Computed values

BaRuO4 (I41/amd) by OFR2 => magnetic moment per atom 0.00 μ_B/atom